Compound & Space group & Case & Functional & Remark & Result \\
\hline
amorphous-phase InGaZnO$_{4}$ & - & reaction Ga-O + H2 → Ga-H + H-O of one molecule with one Ga-O bond, at one 2.11 Å bond picked as typical, with the attacked Ga bonded to 5 O, and the leaving O to 1 Zn, 2 In and 1 Ga at angles of 98°, 110° and 139° to the bond, with the molecule beside it, before it reacts & r2SCAN+rVV10 & a learned potential made the glass & net charge on the attacked Ga by Bader partitioning 1.95 e; Bader charge of the leaving oxygen -1.28 e; net atomic charge of the molecule's attacking H from Bader analysis 0.02 e; transferred-H Bader charge -0.04 e \\
the aqueous cleavage of the Si-N bond of SiH3-NHSiH3 (a cluster model of hydrogen-rich nitride or polysilazane) by H3PO4 & - & 3 further explicit waters, etchant at 1 mol/L, an alternative to the lowest path found, associative path & ωB97M-V/C-PCM//B3LYP-D4 & this method missed its lab check; rough, as a constrained structure stands in for a saddle; ωB97M-V's Si-N barriers are far below those from measured etch rates & Gibbs free energy of activation ΔG‡ at 25 °C for the greatest climb from the reactants or any previously reached minimum 73.9 kJ/mol \\
cell of 16 MgO formula units in the NaCl structure with 4 Sr substituting for Mg & - & constant-strain, single-domain values at 0 K for one stress-free quasirandom P1 structure, pseudocubic axes ordered a ≤ b ≤ c & r2SCAN+rVV10 with PBEsol's Born charges and ε∞ & this method missed its lab check; the cell is polar, so this may be a frozen ferroelectric's response; r2SCAN+rVV10 misses the rise in permittivity seen in real (Be,Mg)O films & avg. static dielectric constant κ 35.2; static dielectric tensor component ε$_{aa}$ 37.3; b-axis static dielectric constant 28.9; zero-frequency relative permittivity for E ∥ c 39.5 \\
wurtzite Al$_{0.67}$Sc$_{0.33}$N(0001) film sandwiched between two Nb(110) electrodes under short-circuit boundary conditions & - & abrupt-interface single-domain slab with 8 cation planes, minority cations forming ordered zigzag chains, film lattice imposed in plane on bcc Nb & HSE06 band edges on the r2SCAN+rVV10 line-up & this method missed its lab check; the electrode is strained by up to 5.1% & E$_{C}$ − E$_{F}$ at the interface that the polarisation points away from 1.10 eV; n-type Schottky barrier with polarisation pointing towards the interface 1.21 eV; hole barrier height for polarization directed away from the interface 3.12 eV; Φ$_{p}$ (P pointing toward the interface) 3.01 eV \\
lanthanum(III) oxide & P-3m1 & A-type structure, in shear on (11-20) along [0001], other stresses relaxed & r²SCAN & the indices depend on the axes' setting, which may be turned 180° about c from the usual one & elastic strain energy per atom at a shear strain of 38.5% 169.3 meV/atom \\
H$_{2}$ on W(110) precovered with 0.5 ML O in threefold hollow sites, (2×1) cell & - & associative (non-dissociative) adsorption at 0.88 nm⁻² & r2SCAN+rVV10 & at best metastable, as a reacted form is lower in r2SCAN+rVV10 & shortest non-bonded adsorbate H to surface W distance 3.44 Å; largest change in H–H bond distance upon adsorption 0.003 Å \\
thiophene adsorbed on bare θ-TaN(0001), ending in Ta & - & coverage 1.12 per nm², reacted: split into 2 × C2H2 (on Ta) and S (on Ta), 1 C-C and 2 S-C bonds opened & vdW-DF2 & the same calculation in r2SCAN+rVV10 missed its lab check; the surface is metastable, as it has a lower form; other products may be lower & reactive adsorption energy E$_{ads}$ vs. gas-phase adsorbate (more negative = stronger binding) -8.19 eV \\
gaseous GaMe(PH3) & - & name: methyl(phosphine)gallium & ωB97X-D3(BJ) & - & Ga–C distance 2.058 Å; Ga–P distance 3.056 Å; bond angle ∠(C–Ga–P) 77 deg \\
loss of one H atom from adsorbed CHCHC to the Co(0001) surface, leaving CCHC* and H* & - & - & harmonic transition-state theory on RPBE//rev-vdW-DF2 & - & log10(k$_{f}$/s⁻¹) at 200 °C 6.5; log10(k$_{f}$/s⁻¹) at 300 °C 7.7; log10(k$_{f}$/s⁻¹) at 400 °C 8.6; log10(k$_{rev}$/s⁻¹) at 300 °C, per site at unit coverages 8.5 \\
α-cristobalite SiO$_{2}$(101) slab with 4.9 Si-bound CH$_{3}$ per nm² of surface & - & C atom (in C4F6; bonded to 2 F and C, and to C of the surface) of reacted hexafluorobutadiene (turned into C5H3F6 (with CH3 from the slab, on Si)), θ = 0.61 nm⁻² & PBEsol ΔSCF on r2SCAN+rVV10 geometries & not checked against measurements; other products may be lower & C 1s XPS chemical shift referenced to the C atom bonded to C and 2 F in the free C$_{4}$F$_{6}$ molecule -1.32 eV \\
amorphous indium gallium zinc oxide with an atomic ratio of In:Ga:Zn = 1:1:2 & - & O atom (bonded to 2 In and 2 Zn; 3.06 Å from the defect) at interstitial H (charge -1; as H on metal; nearest metals Zn at 1.7 Å, Zn at 1.7 Å, Zn at 2.7 Å, In at 2.9 Å and Zn at 3.0 Å) & LAK on r2SCAN geometries & such values missed their lab check; a learned potential made the glass; usually not the lowest form at this charge & C_Q (e²qQ/h) of ¹⁷O -3.45 MHz \\
magnesium–bismuth neutral-atom pair in isolation & - & screened-to-unscreened ratio of the internuclear potential, for the lowest state found & scalar-relativistic r2SCAN & not checked against measurements; lacks spin-orbit coupling, which matters here & screening function Φ(R = 1 Å) 0.00920; screening function Φ(R = 1.1 Å) 0.00659; screening function Φ(R = 1.2 Å) 0.00480; screening function Φ(R = 1.3 Å) 0.00354; screening function Φ(R = 1.4 Å) 0.00265; screening function Φ(R = 1.5 Å) 0.00199 \\
gaseous Hf(MeCp)2Me(OMe) & - & name: methoxo(methyl)bis(methylcyclopentadienyl)hafnium & ωB97M-V//ωB97X-D3(BJ) & - & ΔE$_{relax}$ (cation, neutral geometry → cation geometry) -0.44 eV \\
sulfur–osmium neutral-atom pair in isolation & - & zero of energy at infinitely separated atoms, lowest electronic state obtained & scalar-relativistic Hartree-Fock & not checked against measurements & interaction energy at a separation of 0.3 Å 7136.8 eV; interaction energy at a separation of 0.35 Å 4782.1 eV; interaction energy at a separation of 0.4 Å 3315.0 eV; interaction energy at a separation of 0.45 Å 2341.3 eV; interaction energy at a separation of 0.5 Å 1684.1 eV; interaction energy at a separation of 0.6 Å 930.0 eV \\
the gas-phase dissociative electron attachment e⁻ + SiHFI2 → SiHFI + I⁻ & - & - & ωB97M-V//ωB97X-D3(BJ) & not checked against measurements & minimum energy thermochemically required for the reaction at 0 K 0.21 eV \\
diffusion of the Sc vacancy along the Σ3 (112)[1-10] symmetric tilt grain boundary in L12 Al3Sc & - & - & r²SCAN & not checked against measurements & migration activation energy E$_{a}$,m parallel to [1-10] 1.41 eV; migration activation energy E$_{a}$,m parallel to [11-1] 2.72 eV; excess migration barrier over bulk for the easiest direction -2.46 eV; migration barrier in the easiest direction minus the bulk's, plus the segregation energy -2.85 eV \\
GeH$_{2}$⁻ + AsH$_{3}$ channel of dissociative attachment to GeH$_{2}$(AsH$_{3}$) in the gas phase & - & - & ωB97M-V//ωB97X-D3(BJ) & not checked against measurements & minimum energy thermochemically required for the reaction at 0 K -0.41 eV \\
interstitial B at the (011) twin boundary in C54 TiSi2 & - & 0.88 solute atoms per nm², with a the shortest axis and c the longest & LAK + Landauer transport & the same calculation in r2SCAN missed its lab check on pure metals' clean boundaries; may not be converged & increase in resistance-area product over the clean boundary 0.168 fΩ m²; RA 0.982 fΩ m²; mean reflection coefficient for electrons 37.7 %; Landauer–Büttiker conductance per unit area 0.3836 ×10¹⁵ S/m² \\
polar dissociation of an isolated GeH(OH)$_{2}$ molecule to Ge(OH)$_{2}$⁺ and H⁻ by electron impact & - & - & ωB97M-V//ωB97X-D3(BJ) & not checked against measurements & minimum energy thermochemically required for the reaction at 0 K 9.96 eV \\
amorphous oxide of Ga and Zn in the atomic ratio 1:1 & - & O atom (bonded to 2 Ga and 1 Zn; 3.48 Å from the defect) at an O vacancy (charge +2; the missing O was bonded to 2 Ga and 2 Zn; nearest metals Ga at 1.8 Å, Ga at 2.4 Å, Zn at 2.5 Å, Zn at 2.8 Å and Zn at 2.8 Å) & LAK on r2SCAN geometries & such values missed their lab check; a learned potential made the glass; includes a lasting rearrangement of the glass & C_Q (e²qQ/h) of ¹⁷O 4.16 MHz \\
pristine m-HfO$_{2}$(-111) surface & - & band of the skeletal bend at Hf bonded to three Cl and two O (mixed with the antisymmetric Hf-O stretch of O bonded to four Hf; antisymmetric Hf-O stretch of O bonded to three Hf; the lower in wavenumber of 2 such; one mode per cell) at the reacting site after the step HfCl4 → HfCl3* + Cl*, slab model with a cell area of 1.3 nm² & r2SCAN+rVV10 & not checked against measurements; the product may have lower forms; less sure, as it couples to atoms that were held & infrared band strength per cell for out-of-plane polarisation 0.8 km/mol \\
bare Si(001)-2×1 & - & band of the antisymmetric Si-H stretch of SiH3 bonded to Sn (one mode per cell) at the reacting site after the step SiH4(g) → SiH3* + H* (at the two atoms of one dimer (bare Si and bare Sn)), slab model with a cell area of 2.4 nm² & rev-vdW-DF2 & not checked against measurements; the product may have lower forms & infrared band strength per cell for out-of-plane polarisation 0.1 km/mol \\
Σ13 (431)[-111] symmetric tilt grain boundary in fluorite NiSi2 & - & - & r²SCAN & not checked against measurements & GB energy 0.985 J/m^2; excess volume per unit area 0.37 Å \\
gas-phase reaction TiHI3 → TiI2 + HI & - & - & PBE0-D3(BJ) & not checked against measurements & reaction enthalpy change, ΔH$_{rxn}$ (298 K) 185.8 kJ/mol; reaction entropy ΔS$_{r}$ (298 K, 1 bar) 152 J/(mol K) \\